Computed values

Si(111), with one H on each top Si atom, etch step (*Si)3Si• + CH3Cl(g) → (*Si)3SiCl + CH3(g) (the dangling bond taking Cl from CH3Cl), 1.15 nm² cell / HSE06-D3(BJ)//r2SCAN+rVV10 (remark: not checked against measurements) / reactant adsorption energy (negative if bound) -0.26 eV / reaction energy from separated reactants to separated products -0.50 eV / reaction energy before product desorption (relative to isolated reactants) -0.55 eV / desorption energy E_des of the volatile product 0.05 eV
low-cristobalite SiO₂(101) with 4.9 single silanol groups per square nanometre, reaction O-Ru(C5H5)* + H2O → O-Ru(OH)* + CpH (co-reactant's ligand exchange; following O-H* + RuCp2 → O-Ru(C5H5)* + CpH; the grafted Ru is bonded to one O and one OH of the surface), 1.63 nm² supercell / ωB97M-V//r2SCAN+rVV10 (remark: not checked against measurements) / adsorption energy before reaction (negative if bound) -0.94 eV / reaction energy from separated reactants to separated products 2.38 eV / energy of the adsorbed products relative to the separated reactants, before desorption 0.46 eV / desorption energy of the gas-phase product 1.92 eV